We ran DFT (r2SCAN) on MnNi7Sb2As2 (space group I4/mmm) and found that its computed band gap with SOC is 0.00 eV.
When AgHgBr4 (space group C2/m) is calculated with r2SCAN+rVV10, the computed band gap with SOC is 0.00 eV.
When orthorhombic Ta$_6$Mo$_5$Cr (space group #71) is calculated with DFT (r2SCAN), the computed band gap with SOC is 0.00 eV.
We ran DFT (r2SCAN) on hexagonal Pd$_2$InSb (space group #187) and found that its computed band gap with SOC is 0.00 eV.
We ran hybrid DFT (HSE06) on Sr2Pd4SbAs3 (space group P-4m2) and found that its computed band gap with SOC is 0.00 eV.
We ran r2SCAN+rVV10 on monoclinic Sr$_2$AuAs$_2$ (space group #12) and found that its computed band gap with SOC is 0.00 eV.
When tetragonal CaAu$_4$Al$_4$ (space group #137) is calculated with DFT (r2SCAN), the computed band gap with SOC is 0.00 eV.
We ran DFT (r2SCAN) on SrPt2Al4 (space group Pnma) and found that its computed band gap with SOC is 0.00 eV.
We ran DFT (r2SCAN) on tetragonal CaPt$_4$Ge$_2$ (space group #136) and found that its computed band gap with SOC is 0.00 eV.
When TaCoPd2 (space group Amm2) is calculated with DFT (r2SCAN), the computed band gap with SOC is 0.00 eV.
We ran DFT (r2SCAN) on Hf6MnRu5 (space group Immm) and found that its computed band gap with SOC is 0.00 eV.
We ran DFT (r2SCAN) on ScMgAu2Zn2 (space group P-3m1) and found that its computed band gap with SOC is 0.00 eV.
We ran hybrid DFT (HSE06) on tetragonal InSn$_2$Sb (space group #122) and found that its computed band gap with SOC is 0.00 eV.
We ran hybrid DFT (HSE06) on Y2Zr24O51 (space group Pmm2) and found that its computed band gap with SOC is 3.96 eV.
We ran DFT (r2SCAN) on triclinic Rb$_2$K$_4$AuO (space group #1) and found that its computed band gap with SOC is 0.00 eV.
When monoclinic RbVTe$_2$ (space group #15) is calculated with r2SCAN+rVV10, the computed band gap with SOC is 0.00 eV.